{"compound": "C2H4B2O2", "space_group": "No. 15", "method": "r2SCAN+rVV10", "magnetic moment per atom [μB/atom]": 0.00}
{"compound": "Ru2FeSn", "space_group": "Fm-3m", "method": "r2SCAN+rVV10", "magnetic moment per atom [μB/atom]": 1.08, "experimental value": "saturation moment per atom = 0.825 μB (Heusler, 77 K, in a field of 7 kOe)"}
{"compound": "Er3NiAl3Ge2", "space_group": "P-62m", "method": "r2SCAN meta-GGA", "remark": "4f moments left out", "magnetic moment per atom [μB/atom]": 0.00}
{"compound": "Ba12 O48 Sn1 Sr4 Ti15", "space_group": "No. 160", "method": "r2SCANh", "magnetic moment per atom [μB/atom]": 0.00}
{"compound": "Ga4 Lu1 Ni1", "space_group": "No. 63", "method": "r2SCAN meta-GGA", "magnetic moment per atom [μB/atom]": 0.00}
{"compound": "Pb1 Te3", "space_group": "No. 123", "method": "r2SCAN meta-GGA", "magnetic moment per atom [μB/atom]": 0.00}
{"compound": "Au2 Dy5 Sb1", "space_group": "No. 140", "method": "r2SCAN meta-GGA", "remark": "4f moments left out", "magnetic moment per atom [μB/atom]": 0.00}
{"compound": "Rb2CaCl4", "space_group": "I4/mmm", "method": "r2SCAN meta-GGA", "magnetic moment per atom [μB/atom]": 0.00}
{"compound": "SrMg4Pd", "space_group": "Cmcm", "method": "r2SCAN meta-GGA", "magnetic moment per atom [μB/atom]": 0.00}
{"compound": "MgZnSe2", "space_group": "Pmn21", "method": "r2SCAN meta-GGA", "magnetic moment per atom [μB/atom]": 0.00}
{"compound": "SD-Li2PO2N", "method": "HSE06+D3", "magnetic moment per atom [μB/atom]": 0.00}
{"compound": "H1 Sb1 Ti3", "space_group": "No. 221", "method": "DFT (PBEsol)", "magnetic moment per atom [μB/atom]": 0.00}
{"compound": "As1 Hf1 Mn1", "space_group": "No. 62", "method": "r2SCAN meta-GGA", "magnetic moment per atom [μB/atom]": 0.00}
{"compound": "Co3 Li2 Nb1 O8", "space_group": "No. 212", "method": "r2SCAN+rVV10", "magnetic moment per atom [μB/atom]": 0.00}
{"compound": "Cl6 Te4 W1", "space_group": "No. 15", "method": "r2SCAN+rVV10", "remark": "the magnetic order is undecided", "magnetic moment per atom [μB/atom]": 0.00}
{"compound": "Hf4 N6 Sr1", "space_group": "No. 63", "method": "r2SCANh", "magnetic moment per atom [μB/atom]": 0.00}
{"compound": "Ba3 Br2 Ca1 P2", "space_group": "No. 8", "method": "r2SCAN meta-GGA", "magnetic moment per atom [μB/atom]": 0.00}
{"compound": "LiNbF6", "space_group": "R-3", "method": "r2SCAN+rVV10", "magnetic moment per atom [μB/atom]": 0.00}
{"compound": "Ba6 O2 Sb3", "space_group": "No. 139", "method": "r2SCAN+rVV10", "magnetic moment per atom [μB/atom]": 0.00}
{"compound": "Rh7 Sb1", "space_group": "No. 225", "method": "r2SCAN meta-GGA", "magnetic moment per atom [μB/atom]": 0.00}
{"compound": "La3Cu2", "space_group": "R-3", "method": "r2SCAN meta-GGA", "remark": "the magnetic order is undecided", "magnetic moment per atom [μB/atom]": 0.13}
{"compound": "Bi15 Mg32 O72 V1", "space_group": "No. 143", "method": "r2SCAN meta-GGA", "magnetic moment per atom [μB/atom]": 0.00}
{"compound": "B3 Fe1 Nb1", "space_group": "No. 63", "method": "r2SCAN meta-GGA", "magnetic moment per atom [μB/atom]": 0.00}
{"compound": "Br7 Ca2 Cs3", "space_group": "No. 139", "method": "r2SCAN meta-GGA", "magnetic moment per atom [μB/atom]": 0.00}
{"compound": "P6 Pt4 Sr1", "space_group": "No. 15", "method": "r2SCAN meta-GGA", "magnetic moment per atom [μB/atom]": 0.00}
{"compound": "BaPd2GeAs", "space_group": "I4mm", "method": "r2SCAN meta-GGA", "magnetic moment per atom [μB/atom]": 0.00}
{"compound": "O28 Ta8 V1 Zn7", "space_group": "No. 1", "method": "r2SCAN meta-GGA", "remark": "the magnetic order is undecided", "magnetic moment per atom [μB/atom]": 0.07}
{"compound": "Te1 Ti2", "space_group": "No. 62", "method": "r2SCAN meta-GGA", "remark": "the magnetic order is undecided", "magnetic moment per atom [μB/atom]": 0.00}
{"compound": "Ag2 Ba3 S4", "space_group": "No. 15", "method": "r2SCAN meta-GGA", "magnetic moment per atom [μB/atom]": 0.00}
{"compound": "nevskite (BiSe)", "space_group": "P-3m1", "method": "r2SCAN+rVV10", "magnetic moment per atom [μB/atom]": 0.00}
{"compound": "Al2 Be1 N4 Si1", "space_group": "No. 7", "method": "HSE06 hybrid DFT", "magnetic moment per atom [μB/atom]": 0.00}
{"compound": "barium tantalum oxynitride", "space_group": "No. 123", "method": "HSE06 hybrid DFT", "magnetic moment per atom [μB/atom]": 0.00}